## Sc3In2Ga (P4/mmm), (100) surface, ending in 3 Sc over In2Ga
r²SCAN results
vacuum work function: 3.12 eV

## rhombohedral lanthanum aluminum oxide (R$\bar{3}$c), Pt$_{\mathrm{i}}$ migration, q = +2
r²SCAN results
3D migration energy barrier E$_m$: 3.77 eV

## monoclinic AgRhS$_2$O$_8$ (C2/m), (101) slab, outermost layer O, subsurface 3 O
r²SCAN results
surface energy γ: 0.53 J m⁻²

## high-pressure clinoenstatite (magnesium metasilicate), hole trapped by its own lattice distortion
r²SCAN results
stabilisation energy of the self-trapped state: 0.91 eV
height of the level above the top of the valence band: 2.43 eV
lattice distortion energy: 1.52 eV

## SeO2 (P212121), (010) surface, ending in Se over O, from the bulk band edges
HSE results
E$_{vac}$ − E$_{VBM}$: 7.58 eV

## tetragonal IrLaBa$_2$O$_6$ (P4$_2$/m)
r²SCAN results
formation energy per atom: -2.53 eV atom⁻¹

## monoclinic In$_2$BaO$_4$ (P2$_1$/m), In vacancy defect, Wyckoff 2e, x = 0.84, y = 0.25, z = 0.89
r2SCAN with HSE06 band edges results
(0/2-) charge transition level above the VBM: 1.46 eV
(0/2-) charge transition level below the CBM: 2.24 eV
(2-/3-) charge transition level above the VBM: 1.82 eV
(2-/3-) charge transition level below the CBM: 1.88 eV

## monoclinic RuSbS (P2$_1$/c), H at an interstitial site
r2SCAN with HSE06 band edges results
(+/0) charge transition level above the VBM: 1.23 eV
(+/0) charge transition level below the CBM: 0.31 eV
(0/-) charge transition level above the VBM: 1.30 eV
(0/-) charge transition level below the CBM: 0.24 eV

## CsCuBr3 (C2221), (001) surface, ending in CsBr over Br, from the bulk band edges
r2SCAN+rVV10 results
E$_{vac}$ − E$_{VBM}$: 5.54 eV

## Ti5Si3 (P63/mcm), neutral Si vacancy, Si-rich
r²SCAN results
formation energy without structural relaxation: 4.14 eV

## orthorhombic La$_4$As$_3$O$_4$ (Amm2), (010) slab, outermost layer La$_4$As$_3$O$_4$, subsurface La$_4$As$_3$O$_4$
r²SCAN results
surface relaxation Δz of the outer La atoms (relative to the slab center, outward positive): -0.14 Å

## monoclinic CuRh$_2$Ba$_6$ (C2/m)
r2SCAN+rVV10 results
closest Ba–Rh contact distance: 2.84 Å
closest Ba–Cu contact distance: 3.18 Å